We ran hybrid DFT (HSE06) on the (1 0 0) facet of tetragonal NiAg2Al4 (space group #107) (7.1-Å-thick slab) (remark: doubtful: the cells may differ in a second way, such as a distortion that only some of them made, so their differences needn't come from the stated change) and found that its density of states within about 0.2 eV of the Fermi energy is 0.329 states/eV per atom. When orthorhombic AgCd2AlS4 (space group #40) is calculated with hybrid DFT (HSE06), the volume per atom is 23.5 Å3/atom. We ran PET-OMAD-S (machine-learned potential) on monoclinic NbVP8 (space group #5) and found that its volume per atom is 16.2 Å3/atom. We ran hybrid DFT (HSE06) on a neutral missing potassium atom (site 1 of 2) in tetragonal K2TiWN4 (space group #82) (cell size N_atoms = 40) and found that its calculated largest energy gap near the Fermi level is 2.840 eV and its calculated gap between the highest occupied and lowest unoccupied levels is 0.000 eV. We ran optB88-vdW on tetragonal Fe4AlSi3 (space group #123) and found that its density of states within about 0.4 eV of the Fermi energy is 0.504 states/eV per atom. We ran OFR2 on bismuth substituting for arsenic (site 3 of 6) in monoclinic InGa7P2As6 (space group #8) (1 in every 12 substituted) (remark: doubtful: it includes the strain energy of another functional's geometry) and found that its substitution energy is 1.15 eV. When a (001)-cut slab of Ti2Nb (≈13 Å thick, Ti → Zr substitution at the outermost Ti sites) is calculated with DFT (PBEsol), the workfunction is 3.40 eV. We ran N12 on monoclinic Ir7NiGe4 (space group #12) (remark: doubtful: it includes the strain energy of another functional's geometry) and found that its formation enthalpy is -0.24 eV atom⁻¹.